Calculated properties

Calculations on Cu at the Ge position (Cu<sub>Ge</sub>) in thortveitite-type scandium pyrogermanate (1 in 8) with HSE06 hybrid DFT yield a substitution energy of 7.0 eV.

Calculations on C at the P position (C<sub>P</sub>) (site 3 of 6) in triclinic Al2 In5 N1 P6 in P1 (1 in 12) with GGA-PBEsol (remark: doubtful) yield a substitution energy of 2.6 eV.

With HSE06 hybrid DFT, we obtain for Sb at the Te position (Sb<sub>Te</sub>) (7-fold site) in orthorhombic K1 Na1 Pt1 Te2 in Cmc2<sub>1</sub> (1 in 12) (remark: doubtful: it includes the strain energy of another functional's geometry) a substitution energy of 1.4 eV.

Calculations on Cu at the Au position (Cu<sub>Au</sub>) (14-fold site) in tetragonal Au6 Ca1 Si2 in P4/mmm (1 in 24) with r2SCAN meta-GGA (remark: doubtful) yield a substitution energy of 0.2 eV.

Calculations on Ru at the Y position (Ru<sub>Y</sub>) in monoclinic C3 N6 Y2 in C2/m (1 in 6) with AM05 (remark: doubtful: it includes the strain energy of another functional's geometry) yield a substitution energy of 8.3 eV.

Calculations on Sc at the Ti position (Sc<sub>Ti</sub>) in cubic Fe4 Mn1 Ti1 in F-43m (1 in 4) with PET-OMat-S (machine-learned potential) yield a substitution energy of 0.3 eV.

Calculations on Te at the Br position (Te<sub>Br</sub>) in a sheet of Br1 Cl1 O2 Sc2 (1 in 4) with GGA-PBEsol yield a substitution energy of 3.0 eV.

Calculations on Hf at the U position (Hf<sub>U</sub>) in cubic Ni4 U1 Zn1 in F-43m (1 in 4) with PET-MAD-S 1.6 (machine-learned potential) yield a substitution energy of -0.6 eV.

With r2SCAN meta-GGA, we obtain for Te at the Sb position (Te<sub>Sb</sub>) (site 3 of 5) in trigonal Al2 As1 Ga4 Sb5 in P3m1 (1 in 20) (remark: doubtful) a substitution energy of 0.3 eV.

With r2SCAN+rVV10, we obtain for In substituting for Zn in Hf3Pd3Zn2 in P63/mcm (1 in 8) a substitution energy of -0.1 eV.

Calculations on Ba at the Mg position (Ba<sub>Mg</sub>) in tetragonal MgC<sub>2</sub> (magnesium acetylide) in P4<sub>2</sub>/mnm (1 in 8) with WC (remark: doubtful: it includes the strain energy of another functional's geometry) yield a substitution energy of 1.1 eV.

With DFT-LDA, we obtain for H substituting for O in pyrite-type SnO2 in Pa-3 (1 in 16) (remark: doubtful: it includes the strain energy of another functional's geometry) a substitution energy of 4.6 eV.

With r2SCAN meta-GGA, we obtain for Ir at the Y position (Ir<sub>Y</sub>) in AlB2-type yttrium diboride (1 in 8) a substitution energy of 1.6 eV.

Calculations on O substituting for F (2-fold site) in Zn2SiF8 in C2/m (1 in 24) with SevenNet-l3i5 (machine-learned potential) yield a substitution energy of 3.2 eV.

With GGA-PBEsol, we obtain for O substituting for N (next to 1 Y and 5 Zr) in YZr2N3 in I4/mmm (1 in 15) (remark: doubtful) a substitution energy of -1.7 eV.

Calculations on In at the Zn position (In<sub>Zn</sub>) in orthorhombic As1 Ca1 P1 Sr1 Zn1 in Cmc2<sub>1</sub> (1 in 6) with optB88-vdW (remark: doubtful: it includes the strain energy of another functional's geometry) yield a substitution energy of 1.4 eV.

Calculations on Au at the Zn position (Au<sub>Zn</sub>) in tetragonal In2 Ni1 Rh4 Zn1 in P4/mmm (1 in 4) with BEEF-vdW (remark: doubtful: it includes the strain energy of another functional's geometry) yield a substitution energy of 1.2 eV.

With GGA-PBEsol, we obtain for Y at the vanadium position (Y<sub>V</sub>) in trigonal C1 V2 in P-3m1 (1 in 18) a substitution energy of 2.9 eV.

Calculations on Si at the Al position (Si<sub>Al</sub>) (next to 8 Ir) in tetragonal Al5 Ir4 Pt1 in P4/mmm (1 in 20) with SG4 (remark: doubtful: it includes the strain energy of another functional's geometry) yield a substitution energy of 0.7 eV.

Calculations on Zn at the Ga position (Zn<sub>Ga</sub>) in chalcopyrite silver gallium selenide (1 in 10) with GGA-PBEsol yield a substitution energy of 0.6 eV.

With BEEF-vdW, we obtain for Mn substituting for Ta in TaZn3 in P4/mmm (1 in 8) (remark: doubtful: it includes the strain energy of another functional's geometry) a substitution energy of 0.2 eV.

Calculations on Pd at the Ti position (Pd<sub>Ti</sub>) in 1T-titanium disulfide in P-3m1 (1 in 9) with rVV10 yield a substitution energy of 3.8 eV.

With GGA-PBEsol, we obtain for Ga at the Sb position (Ga<sub>Sb</sub>) in skutterudite SrRu<sub>4</sub>Sb<sub>12</sub> (1 in 24) a substitution energy of 0.8 eV.

Calculations on Cd at the In position (Cd<sub>In</sub>) in Cu3Au-type Ni<sub>3</sub>In (1 in 8) with MACE-MPA-0 (machine-learned potential) yield a substitution energy of 0.8 eV.

Calculations on La at the Ba position (La<sub>Ba</sub>) in tetragonal Ba4 Ca5 in I4/mmm (1 in 12) with PET-OMat-S (machine-learned potential) yield a substitution energy of 0.5 eV.

With r2SCAN+rVV10, we obtain for Bi substituting for Si in Sn6SiO8 in F-43m (1 in 4) (remark: doubtful: the cell's symmetry or starting geometry may have kept it from a lower structure) a substitution energy of 7.0 eV.

Calculations on Al at the In position (Al<sub>In</sub>) (next to 3 Cu and 7 Ni) in monoclinic Cu3 In4 Ni5 in P2/m (1 in 8) with r2SCAN meta-GGA yield a substitution energy of -1.1 eV.

Calculations on Cl at the Se position (Cl<sub>Se</sub>) in monoclinic Ag2 Hg1 S2 Se2 Sn1 in C2 (1 in 8) with HSE06 hybrid DFT (remark: doubtful: it includes the strain energy of another functional's geometry) yield a substitution energy of 0.2 eV.

Calculations on Ag at the Cd position (Ag<sub>Cd</sub>) in triclinic Cd1 Pb3 S1 Se3 in P1 (1 in 4) with HSE06 hybrid DFT (remark: doubtful: it includes the strain energy of another functional's geometry) yield a substitution energy of 1.5 eV.

Calculations on Al at the Sn position (Al<sub>Sn</sub>) in trigonal Co1 Sn2 Y6 in P31m (1 in 6) with SevenNet-l3i5 (machine-learned potential) yield a substitution energy of 0.9 eV.

Calculations on Bi at the Te position (Bi<sub>Te</sub>) (next to 1 Ti and 2 Zr) in monoclinic ordered Zr<sub>0.5</sub>Ti<sub>0.5</sub>Te<sub>2</sub> in P2/m (1 in 16) with optB88-vdW (remark: doubtful: it includes the strain energy of another functional's geometry) yield a substitution energy of 1.4 eV.

With rVV10, we obtain for Ge at the B position (Ge<sub>B</sub>) in rhombohedral B1 Be2 F2 H4 N1 O3 in R3 (1 in 4) a substitution energy of 4.5 eV.